DFT results

Calculations on RbNbS6 (Cc) with r2SCAN+rVV10 yield an energy separation between the two highest valence bands of 0.01 eV.
Calculations on C12H20N2OSi (P2_1) with r2SCAN+rVV10 yield an energy separation between the two highest valence bands of 0.04 eV.
Calculations on BaSe (R3m) with r2SCAN+rVV10 yield an energy separation between the two highest valence bands of 0.27 eV.
Calculations on SiCH2Cl3 (P2_1/c) with r2SCAN+rVV10 yield an energy separation between the two highest valence bands of 0.00 eV.